Calculated properties

At the PET-OMat-S (machine-learned potential) level, tetragonal NiAu<sub>4</sub>Zn<sub>3</sub> in No. 123 (remark: without LO-TO splitting) shows an ω<sub>max</sub>(Γ) of 180 cm-1.